First-principles data

Task: estimate the r2SCAN+rVV10 result for pyridine adsorbed on amorphous HfO2 with 6.7 OH per nm² (coverage 0.84 per nm², intact) (remark: one small patch, and a learned potential made the glass).
Answer: net Bader charge on the adsorbate 0.04 e and vacuum level shift on adsorption -0.40 eV